First-principles data

PBEsol predicts that Sr4CdO5 (I4/mmm, tetragonal) has an average electron effective mass of 0.44 mₑ.